{"compound": "the reactant complex of the gas-phase abstraction CoH(PF3)4 + CH3 → Co(PF3)4 + CH4", "system": "doublet", "method": "PBE0-D3(BJ)//ωB97X-D3(BJ)", "remark": "not checked against measurements", "relative enthalpy ΔH at 298 K (isolated reactants taken as zero) [kJ/mol]": -6.7}
{"compound": "a-InGaZnO (In:Ga:Zn = 3:2:1)", "system": "O atom (bonded to 4 In; 3.24 Å from the defect) at interstitial H (charge -1; as H on metal; nearest metals In at 1.8 Å, Zn at 2.1 Å, Ga at 2.7 Å, Zn at 3.1 Å and Ga at 3.5 Å)", "method": "LAK on r2SCAN geometries", "remark": "such values missed their lab check; a learned potential made the glass; usually not the lowest form at this charge", "¹⁷O quadrupolar coupling constant C_Q [MHz]": -1.60}
{"compound": "AlN(10-10) slab with each top Al terminated by a single OH and each top N by a single H", "system": "surface Al atom (bonded to 3 N, and to 2 F of the adsorbate; 1.6 Å below the adsorbate-free surface's top heavy atom) beside reacted WF6 (turned into F6OW (with O from the slab, on Al)), θ = 1.08 nm⁻²", "method": "PBEsol ΔSCF on r2SCAN+rVV10 geometries", "remark": "its lab check passed, but had no case like this; the surface is metastable, as it has a lower form; its calibration, in a metal, may not carry over; other products may be lower", "BE(Al 2p3/2) relative to E_vac of the surface prior to adsorption (single-line experimental calibration) [eV]": 79.01}
{"compound": "amorphous GaZnO_x (Ga/Zn = 1/2)", "system": "O atom (bonded to 1 Ga and 3 Zn; 3.09 Å from the defect) at interstitial H (charge -1; as H on metal; nearest metals Zn at 1.6 Å, Zn at 1.6 Å, Ga at 3.0 Å, Zn at 3.5 Å and Zn at 3.6 Å)", "method": "r²SCAN", "remark": "such values missed their lab check; a learned potential made the glass; usually not the lowest form at this charge; includes a lasting rearrangement of the glass", "¹⁷O quadrupolar coupling constant C_Q [MHz]": -2.58, "EFG asymmetry parameter η": 0.15}
{"compound": "amorphous GaZnO_x (Ga/Zn = 5/1)", "system": "Ga atom (with a share of the trapped electrons; neighbours O at 1.84, 1.90 and 1.96 Å; nearest metal Ga at 2.39 Å; 1.56 Å from the defect) at an O vacancy (charge 0; the missing O was bonded to 3 Ga; nearest metals Ga at 1.5 Å, Ga at 1.6 Å, Ga at 2.8 Å, Ga at 3.1 Å and Ga at 3.7 Å)", "method": "HSE06 ΔSCF on r2SCAN geometries", "remark": "not checked against measurements; a learned potential made the glass", "ΔEB(Ga 2p) with respect to the pristine-film Ga average [eV]": -0.19}
{"compound": "monoclinic hafnium oxide", "space_group": "P21/c", "system": "defect pair of a native oxygen interstitial and a titanium atom occupying a hafnium lattice site, charge -1, spin 1/2, about C1 symmetry, nucleus: O with 3 Hf at 2.04 to 2.15 Å, 2.53 Å from the atom with the most spin", "method": "PBEsol on HSE06 geometries", "remark": "this charge is never the stable one", "isotropic ¹⁷O HFCC [MHz]": -5.98, "¹⁷O dipolar hyperfine coupling T (A∥ = a_iso + 2T) [MHz]": -7.28, "eQV_zz/h at the ¹⁷O nucleus [MHz]": 0.63, "∫(ρ↑ − ρ↓) dV over the atom's Voronoi cell [electrons]": 0.044}
{"compound": "zb-ZnO:Li,B with Li on 8.33% and B on 8.33% of cation sites", "system": "fully relaxed Zn40Li4B4O48 supercell, one special quasi-random structure", "method": "HSE06 on r2SCAN+rVV10 geometries", "remark": "this method missed its lab check", "theoretical energy band gap (counting any defect levels) [eV]": 2.83}
{"compound": "a-Al2O3 with OH coverage of 7.2 nm⁻²", "system": "C atom (bonded to 3 H and O) of intact adsorbed Hf(MeCp)2Me(OMe), θ = 0.45 nm⁻²", "method": "r2SCAN ΔSCF on r2SCAN+rVV10 geometries", "remark": "not checked against measurements; one small patch, and a learned potential made the glass; the surface is metastable, as it has a lower form; a bond of the surface opens", "core-level C 1s binding-energy shift (relative to C bonded to 3 H and O in gaseous Hf(MeCp)2Me(OMe)) [eV]": -0.30, "initial-state part of the C 1s shift (relative to C bonded to 3 H and O in gaseous Hf(MeCp)2Me(OMe)) [eV]": 0.40, "final-state (screening) part of the C 1s shift (relative to C bonded to 3 H and O in gaseous Hf(MeCp)2Me(OMe)) [eV]": -0.70}
{"compound": "RuAl", "space_group": "Pm-3m", "system": "V on Ru's site, rich limits set by the pure elements or spontaneous vacancies, ignoring other compounds", "method": "optB86b-vdW on r2SCAN geometries", "remark": "not checked against measurements", "defect formation energy of dissolved V, Ru-rich chemical potentials, bulk V reference [eV]": 0.74, "defect formation energy of dissolved V, Al-rich chemical potentials, bulk V reference [eV]": -0.52}
{"compound": "gaseous TaCl4(OiPr)", "system": "name: tetrachloro(isopropoxo)tantalum", "method": "G0W0@ωB97X-D3(BJ)//ωB97X-D3(BJ)", "remark": "not checked against measurements", "vertical ionization energy from occupied level 13 (counted from the HOMO, degenerate levels as one) [eV]": 14.6, "vertical ionization energy from occupied level 14 (counted from the HOMO, degenerate levels as one) [eV]": 15.9, "vertical ionization energy from occupied level 15 (counted from the HOMO, degenerate levels as one) [eV]": 16.5, "vertical ionization energy from occupied level 16 (counted from the HOMO, degenerate levels as one) [eV]": 17.7, "vertical ionization energy from occupied level 17 (counted from the HOMO, degenerate levels as one) [eV]": 20.4, "vertical ionization energy from occupied level 18 (counted from the HOMO, degenerate levels as one) [eV]": 23.4}
{"compound": "gaseous Fe(acac)2", "system": "name: bis(acetylacetonato)iron", "method": "G0W0@ωB97X-D3(BJ)//ωB97X-D3(BJ)", "remark": "not checked against measurements", "vertical ionization energy from occupied level 1 (counted from the HOMO, degenerate levels as one) [eV]": 7.1, "vertical ionization energy from occupied level 2 (counted from the HOMO, degenerate levels as one) [eV]": 8.4, "vertical ionization energy from occupied level 3 (counted from the HOMO, degenerate levels as one) [eV]": 8.6, "vertical ionization energy from occupied level 4 (counted from the HOMO, degenerate levels as one) [eV]": 9.2, "vertical ionization energy from occupied level 5 (counted from the HOMO, degenerate levels as one) [eV]": 9.9, "vertical ionization energy from occupied level 6 (counted from the HOMO, degenerate levels as one) [eV]": 9.9}
{"compound": "amorphous GaZnO_x (Ga/Zn = 1/5)", "system": "Zn atom (bonded to 4 O; 2.33 Å from the defect) at interstitial H (charge -1; as a hydroxyl; nearest metals Zn at 2.3 Å, Zn at 2.4 Å, Zn at 2.5 Å, Ga at 2.5 Å and Zn at 2.7 Å)", "method": "r²SCAN", "remark": "not checked against measurements; a learned potential made the glass; metals trap two of the electrons, and in HSE06 such forms are almost never as stable as charge +1; includes a lasting rearrangement of the glass; without the cell's charged background, about 0.2 eV higher per unit of positive charge; with the core hole its sign may differ", "initial-state Zn 1s core-level shift (CLS) from the mean Zn binding energy in the defect-free film [eV]": 0.00, "defect-induced initial-state shift in the Zn 1s binding energy of the same atom [eV]": -0.41}
{"compound": "interstitial B at the coincidence interface of Si-terminated CoSi2(111) with N-terminated WC-type TaN(0001)", "system": "one solute atom per 0.86 nm², matched at 7:12 surface cells, rotated by 10.9°, TaN strained by -2.2% and -2.2%", "method": "r²SCAN", "remark": "not checked against measurements; an idealized interface, with no sites tried inside the TaN; it's nearly two separate defects in one place; a lower structure may exist; the clean interface may be only metastable", "segregation energy from its most stable form, which pushes one Co off its site into an interstice, in bulk CoSi2 (negative if bound) (most stable site) [eV]": -1.40}
{"compound": "a-InGaZnO (In:Ga:Zn = 3:1:1)", "system": "In atom (bonded to 6 O; 2.57 Å from the defect) at interstitial H (charge +1; as a hydroxyl; nearest metals In at 2.6 Å, In at 2.6 Å, In at 2.6 Å, Ga at 2.7 Å and In at 2.8 Å)", "method": "HSE06 on r2SCAN geometries", "remark": "such values missed their lab check, which had only other elements; a learned potential made the glass; includes a lasting rearrangement of the glass", "¹¹⁵In quadrupolar coupling constant C_Q [MHz]": 254}
{"compound": "diamond (carbon)", "system": "defect pair of beryllium at a substitutional site and boron at a substitutional site, charge 0, spin 1/2, about Cs symmetry, nucleus: C with 4 C at 1.53 to 1.55 Å, 2.41 Å from the atom with the most spin, mean of 2 alike", "method": "PBEsol on HSE06 geometries", "remark": "probably depends on the cell's size", "isotropic HFCC for ¹³C [MHz]": 7.59, "anisotropic ¹³C HFC A_aniso (A∥ = A_iso + 2A_aniso) [MHz]": 3.72, "∫(ρ↑ − ρ↓) dV over the atom's Voronoi cell [electrons]": 0.025}
{"compound": "monoclinic zirconia", "space_group": "P21/c", "system": "defect pair of an yttrium atom occupying a zirconium lattice site and a carbon atom occupying an oxygen lattice site, charge 0, spin 1/2, on the O site with 3 Zr at a mean 2.09 Å, about C1 symmetry, nucleus: Y with 6 O at 2.17 to 2.36 Å and 1 C at 2.87 Å, part of the defect, 2.87 Å from the atom with the most spin", "method": "PBEsol on HSE06 geometries", "remark": "the isotropic part lacks core polarization", "isotropic HFCC of ⁸⁹Y [MHz]": 1.17, "A_dip(⁸⁹Y) (A∥ = A_iso + 2A_dip) [MHz]": -0.19}
{"compound": "slab of Pca2_1 Hf0.5Zr0.5O2(001) in contact on both sides with the Si face of short-circuited CoSi2(001) electrodes", "system": "8 cation planes thick, ordered alloy, fluorite-type CoSi2 strained to fit the film, abrupt single-domain model, polarization counted from cubic fluorite, with 1/2 O removed and 1/2 F added for each outermost cation at its top interface, polarized away from the top interface", "method": "PBEsol on r2SCAN+rVV10 geometries", "remark": "not checked against measurements; the electrode is strained by up to 5.1%; includes any change in the interface's reconstruction", "energy change from the stoichiometric interface (relative to O2 and F2 at 0 K, uncorrected) [eV per O replaced]": 0.60}
{"compound": "decomposition step of surface-bound cyclic CH2CH2CH2CHCH to cyclic CH2CH2CHCHCH plus adsorbed H on Pt(111)", "method": "r2SCAN+rVV10//rev-vdW-DF2", "remark": "the same calculation in rev-vdW-DF2 missed its lab check", "Ea from the adsorbed reactant [eV]": 0.70, "transition-state energy relative to the gas-phase reactant [eV]": -1.33}
{"compound": "bare beta-Ga2O3 (010)", "system": "band of the antisymmetric C-H stretch of CH3 bonded to N (mixed with the C-H stretch of CH3 bonded to Si; the lower in wavenumber of 2 such; 2 modes per cell) at the reacting site after the step SiMe3(NMe2) → SiMe3* + NMe2*, in-plane cell area of 1.4 nm²", "method": "GGA-PBEsol", "remark": "such values missed their lab check in r2SCAN+rVV10; the product may have lower forms", "intensity-weighted average harmonic wavenumber [cm⁻¹]": 2994}
{"compound": "Sn-substituted Pca2₁ Hf0.5Zr0.5O2, 6.25% of cation sites", "system": "ε = 0% (biaxial), (111) film, Hf15Zr15Sn2O64 SQS supercell, uniform P reversal along the tetragonal-mediated path", "method": "r2SCAN+rVV10", "remark": "this method missed its lab check; real films switch at far lower fields", "forward intrinsic coercive field (maximum-slope estimate from the switching path) [MV/cm]": 14.3, "intrinsic coercive field from the maximum slope of the switching path, backward [MV/cm]": 14.5}
{"compound": "lone Al adatom on TiN(111) with F filling all the sites that the next N layer would occupy", "method": "r2SCAN+rVV10", "remark": "this method missed its lab check on barriers; the adatom is metastable, as it's lower once it enters or rearranges the surface; an idealized termination", "activation energy for adatom hopping along the easiest direction [eV]": 0.094}
{"compound": "ordered Mg0.125Zn0.875Se", "space_group": "F-43m", "system": "lead atom occupying a zinc lattice site, ordered-alloy cell, site 4b, Se coordination number 4, mean interatomic distance to these Se atoms 2.47 Å", "method": "DD-RSH-CAM", "300 K emission peak width (FWHM) for capture of a CBM electron by the +1 charge state [eV]": 0.31}
{"compound": "wurtzite GaN with Mg on 16.7% of the cation sites and Ti on 16.7% of the cation sites", "system": "(0001) film at 0% biaxial strain, one quasi-random Ga32Mg8Ti8N48 cell, lowest unconstrained path found for polarization reversal in 48 formula units", "method": "r²SCAN", "remark": "not checked against measurements", "polarization switching barrier [meV per formula unit]": 91.0}
{"compound": "amorphous InGaO_x (In/Ga = 1/2)", "system": "Ga atom (neighbours O at 1.83, 1.83 and 1.84 Å; H at 1.68 Å; nearest metal Ga at 3.00 Å; 1.68 Å from the defect) at an O vacancy holding two H (charge +2; as one H on metal and a hydroxyl; the missing O was bonded to 3 Ga; nearest metals Ga at 2.0 Å, Ga at 2.1 Å, Ga at 2.3 Å, Ga at 2.8 Å and Ga at 3.1 Å)", "method": "r²SCAN", "remark": "not checked against measurements; a learned potential made the glass; without the cell's charged background, about 0.2 eV higher per unit of positive charge; with the core hole its sign may differ", "initial-state Ga 1s core-level shift (CLS) from the mean Ga binding energy in the defect-free film [eV]": 0.54, "defect-induced initial-state shift in the Ga 1s binding energy of the same atom [eV]": 0.39}
{"compound": "the reaction SiH2I2* → SiH2I* + I* on Si-terminated tetragonal MoSi2(112) precovered with 2.4 (CH3)3CN per nm²", "system": "1.65 nm² cell", "method": "RPBE//rev-vdW-DF2", "Ea,rev (from separately adsorbed products) [eV]": 1.27}
{"compound": "4H-silicon carbide", "system": "defect pair of the fluorine interstitial and a fluorine atom occupying a carbon lattice site, at the k site of C, total magnetic moment 1 μ_B for q = +1 and 0 μ_B for q = 0", "method": "HISS", "remark": "such values missed their lab check", "vertical photoluminescence energy for electron capture at charge +1 [eV]": 0.28, "optical ionization energy (vertical) for electron detrapping from charge 0 [eV]": 0.58, "vertical photoluminescence energy for hole capture at charge 0 [eV]": 3.10, "vertical photoionisation energy for hole release from charge state +1 [eV]": 3.40}
{"compound": "aqueous conversion of [Ce(C2H4NO2)3(H2O)3] (tricapped trigonal prismatic, doublet, ligand bound by 3 amine N and 3 carboxyl O) to [Ce(C2H4NO2)3(H2O)] (capped trigonal prismatic, doublet, ligand bound by 3 amine N and 3 carboxyl O)", "system": "balanced by liquid water; ligand, in any protonation state: glycinate", "method": "r2SCAN-D4/SMD//B3LYP-D4 with no outer waters", "remark": "not checked against measurements; Ce's f orbital was held fixed, which can move it by several kJ/mol", "ΔG⦵ at 25 °C [kJ/mol]": 11.8}
{"compound": "Au", "space_group": "Fm-3m", "system": "Cd migration by the vacancy mechanism, on Au's site, paired with a vacancy of Au", "method": "r²SCAN", "remark": "not checked against measurements", "migration barrier in all three dimensions [eV]": 0.47, "highest transition-state energy among the impurity hops, referenced to the ground-state impurity–vacancy complex [eV]": 0.38, "binding energy of the solute–vacancy pair (positive values mean binding) [eV]": 0.03}
{"compound": "β-Si3N4(0001) (NH2: 6.0 nm⁻², NH: 6.0 nm⁻²)", "system": "band of the twist of NH2 bonded to Hf and Si (the higher in wavenumber of 2 such; one mode per cell) at the reacting site after the step N-H* + N-HfCl3* → (N)2HfCl2* + HCl (earlier: HfCl4 binds at N-H and loses Cl as HCl), in-plane cell area of 1.5 nm²", "method": "r2SCAN+rVV10", "remark": "the product may have lower forms", "band composition (share of the assigned motion) [%]": 74}
{"compound": "InP(110) clean surface", "system": "reaction ZnEt2 → ZnEt* + Et* (dissociative adsorption), A = 1.47 nm² per surface cell", "method": "RPBE//r2SCAN+rVV10", "remark": "r2SCAN+rVV10 missed its lab check on barriers", "transition-state energy relative to the adsorbed state [eV]": 0.11, "transition state energy with respect to the isolated reactants [eV]": 0.47, "Ea,rev [eV]": 0.78, "overall activation energy, largest rise from any state to a later one [eV]": 0.47}
{"compound": "hexagonal gallium nitride", "system": "platinum atom occupying a gallium lattice site, defect conc. 1E20/cm3, q = -1, 2 unpaired e⁻, excl. free-carrier scattering", "method": "r2SCAN + T-matrix and Boltzmann transport", "remark": "this method missed its lab check on dopants that give free carriers; the defect's scattering is probably a little low; leaves out scattering by the defect's spin or reorientation", "mean phonon-defect scattering rate τ⁻¹ at 1 THz from the force-constant perturbation VK alone [ns⁻¹]": 2.1, "mean phonon-defect scattering rate τ⁻¹ at 1.5 THz from the force-constant perturbation VK alone [ns⁻¹]": 25, "mean phonon-defect scattering rate τ⁻¹ at 2 THz from the force-constant perturbation VK alone [ns⁻¹]": 350, "mean phonon-defect scattering rate τ⁻¹ at 3 THz from the force-constant perturbation VK alone [ns⁻¹]": 59, "mean phonon-defect scattering rate τ⁻¹ at 4 THz from the force-constant perturbation VK alone [ns⁻¹]": 79, "mean phonon-defect scattering rate τ⁻¹ at 6 THz from the force-constant perturbation VK alone [ns⁻¹]": 67}
{"compound": "the gas-phase protolysis RuCl4 + HCOOH → Ru(HCOO)Cl3 + HCl", "method": "ωB97X-D3(BJ)", "remark": "a ground state's spin is unsure", "S(TS) − S(separated reactants) at 298 K and 1 bar on the singlet spin surface [J/(mol K)]": -155.1, "ZPE contribution to ΔH‡ relative to the separated reactants on the singlet surface [kJ/mol]": -5.7}